{"formula": "amorphous SiO2 with 4.1 OH per nm²", "case": "reaction O-SiHCl2* + H2O → O-SiHCl(OH)* + HCl (co-reactant's ligand exchange; following O-H* + SiHCl3 → O-SiHCl2* + HCl; the grafted Si is bonded to one O of the surface), 1.45 nm² cell", "xc": "transition-state theory on r²SCAN+rVV10", "remark": "this method missed its lab check on barriers; one patch of a glass that a learned potential made", "log₁₀ of the rate of crossing the barrier from the gas, per free site, in s⁻¹, at p = 1 Torr and T = 100 °C": 0.4, "log₁₀ of the rate of crossing the barrier from the gas, per free site, in s⁻¹, at p = 1 Torr and T = 200 °C": 0.6, "log₁₀ of the rate of crossing the barrier from the gas, per free site, in s⁻¹, at p = 1 Torr and T = 300 °C": 0.7, "log₁₀ of the rate of crossing the barrier from the gas, per free site, in s⁻¹, at p = 1 Torr and T = 400 °C": 0.7, "log10 of the surface reaction rate constant in s⁻¹, starting from the adsorbed state, at 100 °C": 3.9, "log10 of the surface reaction rate constant in s⁻¹, starting from the adsorbed state, at 200 °C": 5.4}
{"formula": "non-crystalline In-Ga oxide of metal composition In:Ga = 3:1", "case": "12 non-hydroxyl O atoms (those within 4 Å of the defect) at interstitial H (charge -1; as a hydroxyl; nearest metals In at 2.6 Å, In at 2.6 Å, In at 2.7 Å, Ga at 2.8 Å and Ga at 2.9 Å)", "xc": "r²SCAN", "remark": "not checked against measurements; a learned potential made the glass; it may ionize in a larger cell; metals trap two of the electrons, and in HSE06 such forms are almost never as stable as charge +1; without the cell's charged background, about 0.2 eV higher per unit of positive charge", "mean O 1s binding energy shift in the initial-state approximation, relative to the same atoms without the defect [eV]": 0.01}
{"formula": "transfer of one iodine atom from adsorbed Al(acac)I2 to the Al/Rh-terminated RhAl(110) surface to form adsorbed Al(acac)I", "case": "acac: acetylacetonate", "xc": "harmonic transition-state theory on RPBE//rev-vdW-DF2", "remark": "an adsorbate has partly split; the barrier may be too low, as DFT didn't follow the whole path", "log10 of the forward rate coefficient in s⁻¹ at 200 °C": 12.1, "log10 of the forward rate coefficient in s⁻¹ at 300 °C": 12.2, "log10 of the forward rate coefficient in s⁻¹ at 400 °C": 12.2}
{"formula": "HfZrO4", "sg": "Cmmm", "case": "Pb on Hf's site", "xc": "r²SCAN with HSE06 band edges", "remark": "such peaks were too low in GaN", "emission maximum assuming radiative electron capture by a center of charge -1 [eV]": 1.68}
{"formula": "one adsorbed Cu atom on an W(100) substrate", "xc": "transition-state theory on PBEsol with r²SCAN+rVV10's prefactor", "remark": "the same calculation in r2SCAN+rVV10 missed its lab check on barriers", "hopping rate per path in the easiest direction at 25 °C [s⁻¹]": 0.041, "hopping rate per path in the easiest direction at 100 °C [s⁻¹]": 26, "hopping rate per path in the easiest direction at 250 °C [s⁻¹]": 40000, "hopping rate per path in the easiest direction at 400 °C [s⁻¹]": 2.4e+06}
{"formula": "Ru atom inserted into amorphous Ta₃N₅", "case": "charge 0, mean over cells' lowest sites", "xc": "PBEsol on r²SCAN geometries", "remark": "not checked against measurements; a learned potential made the glass; charge or spin leaves the guest in some cells; the glass settled further in some cells", "solution energy referenced to bulk Ru [eV]": 0.12, "dissolution energy with respect to a free Ru atom [eV]": -7.65}
{"formula": "the reaction SiCl(CH3)3* → Si(CH3)3* + Cl* on Ni(111)", "xc": "harmonic transition-state theory on optB88-vdW//rev-vdW-DF2", "remark": "the same calculation in rev-vdW-DF2 missed its lab check on barriers", "log10 of the forward rate coefficient in s⁻¹ at 200 °C": 4.0, "log10 of the forward rate coefficient in s⁻¹ at 300 °C": 5.4, "log10 of the forward rate coefficient in s⁻¹ at 400 °C": 6.4, "log10 of the reverse rate constant in s⁻¹ at 300 °C, per site at unit coverages": 0.2, "reactive sticking coefficient at 300 °C (log10)": -4.9}
{"formula": "polar orthorhombic (Pca21) Hf0.5Zr0.5O2 with Mg on 3.12% of the cation sites and compensating vacancies on 1.56% of the O sites", "case": "(111) film at 0% biaxial strain, one quasi-random Zr16Hf15MgO63 cell, single domain, axis 1 the long one and 3 along the polarization as counted from fluorite", "xc": "r²SCAN", "remark": "not checked against measurements", "stiffness coefficient C44 [GPa]": 84, "stiffness coefficient C55 [GPa]": 78, "stiffness coefficient C66 [GPa]": 117}
{"formula": "gaseous W(NMe2)", "case": "name: (dimethylamido)tungsten", "xc": "ωB97M-V//ωB97X-D3(BJ)", "W 6s character of the orbital vacated on vertical ionization [%]": 84, "W 5d character of the orbital vacated on vertical ionization [%]": 11, "rms radius of the hole orbital for vertical ionization [Å]": 1.9}
{"formula": "the hcp Os(0001) / fcc Ir(111) junction", "case": "listed from the bottom up, strained by up to 0.4%, close-packed rows parallel", "xc": "r²SCAN", "remark": "an idealized interface", "interfacial separation between the underlying Os and the overlying Ir [Å]": 2.18, "shortest distance from Os atoms in the lower slab to Ir atoms in the upper slab [Å]": 2.69}
{"formula": "Σ17 STGB with boundary plane (223) and tilt axis [1-10] in cubic rock-salt TiN", "xc": "RPBE", "remark": "not checked against measurements", "grain-boundary energy, γGB [J/m2]": 2.125}
{"formula": "the reaction Ru(Me-amd)2* + O* → Ru(CH3NC(CH2)NCH3)(Me-amd)* + OH* on Ru(10-11)", "case": "Me-amd: N,N'-dimethylacetamidinate", "xc": "harmonic transition-state theory on r²SCAN+rVV10//rev-vdW-DF2", "remark": "the same calculation in rev-vdW-DF2 missed its lab check on barriers; a lower path, on which other bonds change too, may exist", "log10 of the forward reaction rate per site in s⁻¹ at unit coverages and 200 °C": -0.5, "log10 of the forward reaction rate per site in s⁻¹ at unit coverages and 300 °C": 1.9, "log10 of the forward reaction rate per site in s⁻¹ at unit coverages and 400 °C": 3.7, "log10 of the reverse rate constant in s⁻¹ at 300 °C, per site at unit coverages": 1.9}
{"formula": "otherwise hydrogen-covered 4H-SiC(0001)", "case": "reaction H(g) + F* → HF(g) (abstraction by a radical) at a surface Si atom, a neighbouring Si bears H, 0.98 nm² cell", "xc": "HSE06-D3(BJ)//r²SCAN+rVV10 with a CCSD(T) cluster correction", "remark": "not checked against measurements", "ΔE_ads before reaction (negative if bound) [eV]": -0.02, "net reaction energy including product desorption, from separated reactants to separated products [eV]": 0.73, "product-complex energy relative to the separated reactants (products adsorbed, not yet desorbed) [eV]": 0.65, "E_des of the gaseous product [eV]": 0.09}
{"formula": "gas-phase HI activation by RhH(CO)₃ through oxidative addition to yield RhH₂I(CO)₃", "xc": "ωB97X-D3(BJ)", "remark": "the path may end in a higher isomer of the product", "charge on the rhodium centre in the product by Hirshfeld partitioning [e]": 0.22}
{"formula": "amorphous mixed oxide of indium, gallium and zinc in the atomic proportions 1:3:2", "case": "In atom (neighbours O at 2.06, 2.12, 2.15 and 2.17 Å; H at 1.82 Å; nearest metal Zn at 2.95 Å; 1.82 Å from the defect) at interstitial H (charge -1; as H on metal; nearest metals In at 1.8 Å, Ga at 2.7 Å, Ga at 2.7 Å, Zn at 2.8 Å and Zn at 2.9 Å)", "xc": "r²SCAN", "remark": "not checked against measurements; a learned potential made the glass; usually not the lowest form at this charge; without the cell's charged background, about 0.2 eV higher per unit of positive charge; with the core hole its sign may differ", "ΔEB(In 1s, initial state) with respect to the pristine-film In average [eV]": -0.37, "defect-induced initial-state shift in the In 1s binding energy of the same atom [eV]": -0.34}
{"formula": "antipolar orthorhombic (Pbca) Hf0.5Zr0.5O2 with Sc on 6.25% of the cation sites and compensating vacancies on 1.56% of the O sites", "case": "clamped to the polar phase's (111) plane at -2% biaxial strain, in its own lowest orientation, one quasi-random Hf15Zr15Sc2O63 cell", "xc": "r²SCAN+rVV10", "effective coordination number of Sc": 6.3, "mean Sc bond length [Å]": 2.123, "effective coordination number of Hf": 6.8, "mean Hf bond length [Å]": 2.118, "effective coordination number of Zr": 6.7, "mean Zr bond length [Å]": 2.131}